Calculations on the reaction W(CO)6 → W(CO)5* + CO on amorphous SiO2 with 4.1 OH per nm² (1.45 nm² cell) with ωB97M-V//r²SCAN+rVV10 (remark: r2SCAN+rVV10 missed its lab check on barriers; one patch of a glass that a learned potential made; the slab has a lower form) yield a ΔE‡ (from the adsorbed state) of 1.20 eV and an E_TS − E(separated reactants) of 0.41 eV.